Computed values

PBEsol run on NTa in P63/mmc, -4.5% (0001) biaxial strain finished: frequency of the lowest Γ-point optical mode (negative values denote imaginary frequencies) = 160.1 cm-1
vdW-DF-C09 run on AsBrNa4 in I4/mmm, -2% (001) biaxial strain finished: frequency of the lowest Γ-point optical mode (negative values denote imaginary frequencies) = 40.84 cm-1
MACE-MPA-0 (machine-learned potential) run on AuGaS2 in C2/m finished: frequency of the lowest Γ-point optical mode (negative values denote imaginary frequencies) = -36.68 cm-1
PET-MAD-S 1.6 (machine-learned potential) run on V9Zr in P-6m2 finished: frequency of the lowest Γ-point optical mode (negative values denote imaginary frequencies) = -124.1 cm-1